First-principles data

We ran r2SCAN on the (100) face of Sr8Mn2FeN8 (C2/m) (a half-occupied layer of Sr termination above N and Sr and, on the other side, a half-occupied layer of Sr termination above SrN) and found that its average surface energy of the two slab faces is 0.93 J/m2 and its average of the principal surface stresses (mean of both faces, tension positive) is 0.5 N/m.

We ran r2SCAN on the (001) face of CaRuZn (Imma) (2 Zn termination above Ca and, on the other side, Ca termination above 2 Ru) and found that its average surface energy of the two slab faces is 1.22 J/m2 and its average of the principal surface stresses (mean of both faces, tension positive) is 1.9 N/m.

When the (111) surface of half-Heusler ScNiSb (F-43m) (ending in Sb over Ni and, on the other side, ending in Sc over Ni) is calculated with r2SCAN, the average surface energy of the two slab faces is 1.76 J/m2 and the average of the principal surface stresses (mean of both faces, tension positive) is 0.9 N/m.

When the (001) face of Ni2Pd5 (I4/mmm) (Pd termination above Pd, Pd, Pd and Ni and, on the other side, Pd termination above Ni) is calculated with r2SCAN, the average surface energy of the two slab faces is 1.67 J/m2 and the average of the principal surface stresses (mean of both faces, tension positive) is 1.9 N/m.

We ran r2SCAN on the (10-11) face of 9R-barium ruthenate (Ba termination above O and, on the other side, BaO termination above Ba) and found that its average surface energy of the two slab faces is 0.82 J/m2, its offset of occupied surface levels above the VB edge is 0.12 eV and its average of the principal surface stresses (mean of both faces, tension positive) is 0.4 N/m.

We ran r²SCAN+rVV10 on the (11-20) face of Ba4Cr2US9 (P321) (3 Ba termination above Ba2S5 and, on the other side, 2 Ba termination above 2 Ba and 2 S) and found that its average surface energy of the two slab faces is 0.62 J/m2, its offset of occupied surface levels above the VB edge is 0.20 eV and its average of the principal surface stresses (mean of both faces, tension positive) is 0.4 N/m.

We ran r2SCAN on the (011) face of Ca2RhPtZn (Imm2) (a half-occupied layer of Zn termination above Pt and, on the other side, a half-occupied layer of Zn termination above Rh) and found that its average surface energy of the two slab faces is 1.15 J/m2 and its average of the principal surface stresses (mean of both faces, tension positive) is 0.6 N/m.

We ran r2SCAN on the (101) face of Pt2AuAl (P4/mmm) (Au termination above Pt and, on the other side, Pt termination above Al) and found that its average surface energy of the two slab faces is 1.60 J/m2 and its average of the principal surface stresses (mean of both faces, tension positive) is 2.2 N/m.

When the (100) face of U4Tc7Si6 (Im-3m) (Si termination above U4Tc2 and, on the other side, Tc5Si4 termination above Si) is calculated with r2SCAN, the average surface energy of the two slab faces is 2.42 J/m2 and the average of the principal surface stresses (mean of both faces, tension positive) is 2.9 N/m.

When the (001) surface of NdCoGe3 (I4mm) (ending in Nd over Ge and, on the other side, ending in Co over 2 Ge) is calculated with r2SCAN, the average surface energy of the two slab faces is 1.48 J/m2 and the average of the principal surface stresses (mean of both faces, tension positive) is 0.0 N/m.

When the (100) face of C15 EuAl2 (2 Al termination above Eu and, on the other side, Eu termination above 2 Al) is calculated with r2SCAN, the average surface energy of the two slab faces is 1.15 J/m2 and the average of the principal surface stresses (mean of both faces, tension positive) is 0.7 N/m.

We ran r2SCAN on the (101) face of Pt4Zn3Al (I4/mmm) (Zn termination above Pt, Zn, Pt and Zn and, on the other side, Pt termination above Al) and found that its average surface energy of the two slab faces is 1.85 J/m2 and its average of the principal surface stresses (mean of both faces, tension positive) is 3.0 N/m.

We ran r2SCAN on the (010) face of Ca5In2N4 (Cmce) (N termination above Ca and, on the other side, Ca termination above InN) and found that its average surface energy of the two slab faces is 1.04 J/m2 and its average of the principal surface stresses (mean of both faces, tension positive) is 0.8 N/m.

When the (10-14) face of Ag4SnP10 (R3m) (3 P termination above Sn and, on the other side, 3 P termination above Ag) is calculated with r2SCAN, the average surface energy of the two slab faces is 0.62 J/m2 and the average of the principal surface stresses (mean of both faces, tension positive) is -0.4 N/m.

We ran r2SCAN on the (110) face of ScGa2 (Cmmm) (Ga termination above Sc and, on the other side, Ga termination above Ga and Sc) and found that its average surface energy of the two slab faces is 1.36 J/m2 and its average of the principal surface stresses (mean of both faces, tension positive) is 1.6 N/m.

When the (101) surface of NbAs (I41md) (ending in As over Nb) is calculated with r2SCAN, the average surface energy of the two slab faces is 2.25 J/m2 and the average of the principal surface stresses (mean of both faces, tension positive) is 1.7 N/m.

We ran r2SCAN on the (011) face of Ga2VO4 (Imma) (Ga termination above Ga and O and, on the other side, Ga termination above O) and found that its average surface energy of the two slab faces is 0.88 J/m2 and its average of the principal surface stresses (mean of both faces, tension positive) is -0.6 N/m.

When the (01-11) surface of Li3PrBi2 (P-3m1) (ending in Li over Li and Bi and, on the other side, ending in Li over Bi) is calculated with r2SCAN, the average surface energy of the two slab faces is 0.54 J/m2 and the average of the principal surface stresses (mean of both faces, tension positive) is 0.4 N/m.

We ran r2SCAN on the (100) surface of MnPd2As (Fm-3m) (ending in 2 Pd over MnAs and, on the other side, ending in MnAs over 2 Pd) and found that its average surface energy of the two slab faces is 1.07 J/m2 and its average of the principal surface stresses (mean of both faces, tension positive) is 1.6 N/m.

When the (11-21) face of YRhIn (P-62m) (RhIn termination above Y and, on the other side, 2 Rh termination above 2 Y) is calculated with r2SCAN, the average surface energy of the two slab faces is 1.16 J/m2 and the average of the principal surface stresses (mean of both faces, tension positive) is 1.2 N/m.

When the (101) face of Ba2Ca2BiSbS (I4mm) (CaS termination above Ba and Sb and, on the other side, Ba termination above Bi) is calculated with r²SCAN+rVV10, the average surface energy of the two slab faces is 0.67 J/m2 and the average of the principal surface stresses (mean of both faces, tension positive) is 0.5 N/m.

When the (001) face of LaZn2AlGe (P4/nmm) (Zn termination above 2 Al and, on the other side, La termination above Ge) is calculated with r2SCAN, the average surface energy of the two slab faces is 1.36 J/m2 and the average of the principal surface stresses (mean of both faces, tension positive) is 0.8 N/m.

We ran r2SCAN on the (101) surface of ZnSnAsP (I212121) (ending in half a plane of P over Zn) and found that its average surface energy of the two slab faces is 0.78 J/m2 and its average of the principal surface stresses (mean of both faces, tension positive) is 1.1 N/m.

When the (0001) face of Ca3Mg3In2Ga (P-62m) (Mg3In2 termination above Ca3Ga and, on the other side, Ca3Ga termination above Mg3In2) is calculated with r2SCAN, the average surface energy of the two slab faces is 0.83 J/m2 and the average of the principal surface stresses (mean of both faces, tension positive) is 0.3 N/m.

When the (111) surface of Ba4Au3Si20 (Pm-3n) (ending in Si over Ba and 3 Si and, on the other side, ending in Si over 3 Si) is calculated with r2SCAN, the average surface energy of the two slab faces is 0.87 J/m2 and the average of the principal surface stresses (mean of both faces, tension positive) is 0.2 N/m.

When the (001) surface of Li2Tm3Ge3 (Cmcm) (ending in TmGe over Tm and, on the other side, ending in Tm over Li) is calculated with r2SCAN, the average surface energy of the two slab faces is 1.37 J/m2 and the average of the principal surface stresses (mean of both faces, tension positive) is 0.6 N/m.

When the (10-11) face of wurtzite indium bismuthide (In termination above Bi) is calculated with r²SCAN+rVV10, the average surface energy of the two slab faces is 0.48 J/m2 and the average of the principal surface stresses (mean of both faces, tension positive) is 0.5 N/m.

We ran r2SCAN on the (100) surface of Ti3Pd5 (P4/mmm) (ending in TiPd3 over Ti2Pd2 and, on the other side, ending in Ti2Pd2 over TiPd3) and found that its average surface energy of the two slab faces is 2.17 J/m2 and its average of the principal surface stresses (mean of both faces, tension positive) is 2.1 N/m.

When the (111) surface of W3Fe3N (Fd-3m) (ending in 3 W over FeN3 and, on the other side, ending in 3 Fe over 3 W) is calculated with r2SCAN, the average surface energy of the two slab faces is 2.54 J/m2 and the average of the principal surface stresses (mean of both faces, tension positive) is 2.7 N/m.

We ran r2SCAN on the (100) face of Heusler Ni2TiGa (TiGa termination above 2 Ni and, on the other side, 2 Ni termination above TiGa) and found that its average surface energy of the two slab faces is 2.35 J/m2 and its average of the principal surface stresses (mean of both faces, tension positive) is 3.5 N/m.

We ran r2SCAN on the (110) face of ZnPt2AuO6 (Cmmm) (2 O termination above ZnPt and, on the other side, O termination above PtAu) and found that its average surface energy of the two slab faces is 1.06 J/m2 and its average of the principal surface stresses (mean of both faces, tension positive) is 7.4 N/m.

When the (100) face of Ni3PtSi4 (P2_1/m) (2 Si termination above 4 Ni and, on the other side, Si termination above Si and Ni2Pt2) is calculated with r2SCAN, the average surface energy of the two slab faces is 2.13 J/m2 and the average of the principal surface stresses (mean of both faces, tension positive) is 2.3 N/m.